First-principles data

Compound, Space group, Case, measured, Method, Remark, Result
SnZnSeTe, "R3m, rhombohedral", -, -, r2SCAN meta-GGA, -, density of states within about 0.4 eV of the Fermi level 0.173 states/eV per atom
CdTe(110) slab, -, 9.4 Å thick film, "bulk CdTe (sphalerite, F-43m): band gap 1.5 eV (at Γ)", HSE06 hybrid DFT, -, calculated band gap 2.1 eV
GaAlN2, P3m1, "(11-20) surface, 7.9 Å film", -, DFT (PBE), doubtful: the cell isn't fully relaxed, surface energy 1.9 J/m²
CeMn₂Ge₂(100) slab, "I4/mmm, tetragonal", 3.9 Å thick film, -, DFT (PBEsol), doubtful, work function 4.1 eV